Calculated properties

Within r2SCAN+rVV10, a neutral B atom on C's site in hydrogen-covered 4H-SiC(0001) (in-plane supercell area 0.98 nm²) is found to have an average bond distance ⟨r⟩ to the surrounding host atoms for B in the second atomic plane of 1.97 Å, a mean length of the B atom's bonds to the host (in the fourth atomic layer) of 1.95 Å and a mean bond length ⟨d(B–host)⟩ for B at a site in the 6th atomic layer of 1.94 Å.
Within r2SCAN+rVV10, a neutral B atom on Ge's site in clean Ge(001)-2x1 (in-plane supercell area 1.28 nm²) is found to have a mean length of the B atom's bonds to the host (in the ninth atomic layer) of 2.14 Å.